First-principles data

## apatite-type strontium vanadate fluoride(0001) surface, terminated by half a layer of Sr, with 3 O beneath, from the bulk band edges
DFT-HSE06 results
ionization potential: 6.9 eV

## CoC2O4·2H2O [C2/c], (20-1) surface, ending in CoC2O4 over 2 H, from the bulk band edges
DFT-HSE06 results
ionization potential: 6.6 eV

## Cu2CdSnSeS3(010) surface [Cm], terminated by half a layer of CuS, with CdSnSeS beneath, from the bulk band edges
DFT-r2SCAN results
ionization potential: 5.6 eV

## barium metaniobate(001) surface [C222_1], Ba2O2-terminated, with 3 O beneath, from the bulk band edges
DFT-HSE06 results
ionization potential: 5.8 eV

## C2H4LiO5P(021) surface [P2_1/c], H-terminated, with half a layer of H, LiO and 2 O beneath, from the bulk band edges
DFT-HSE06 results
ionization potential: 7.8 eV

## YZnPO(0001) surface [R-3m], Zn-terminated, with P beneath, from the bulk band edges
DFT-HSE06 results
ionization potential: 4.5 eV

## Ag3AsSe3(11-20) surface [R3c], Ag-terminated, with AgSe beneath, from the bulk band edges
DFT-r2SCAN results
ionization potential: 4.8 eV

## Ca3Ga2Si3O12 garnet(110) surface, terminated by half a layer of O, with Ga2O2 beneath, from the bulk band edges
DFT-r2SCAN results
ionization potential: 8.1 eV

## K2InCl5·H2O [Pnma], (100) surface, ending in 2 H over O, Cl and 2 Cl, from the bulk band edges
DFT-HSE06 results
ionization potential: 7.8 eV

## HgCd4Te5 [R3m], (11-20) surface, ending in HgCd4Te5 over HgCd4Te5, from the bulk band edges
r2SCAN+rVV10 results
ionization potential: 5.3 eV

## K2Ni3S4 [Fddd], (001) surface, ending in K over 2 S, from the bulk band edges
DFT-HSE06 results
ionization potential: 3.9 eV

## NbV3O10(001) surface [P-4m2], terminated by 2 O, with 3 O beneath, from the bulk band edges
r2SCAN+rVV10 results
ionization potential: 7.7 eV